DFT results

r2SCAN+rVV10 run on B1 CdO(100)/high-temperature BaGeO3(001) interface finished: interface separation energy = 0.703 J m-2, closest atomic contact across the interface = 2.33 angstrom, interface dipole = 1.20 eV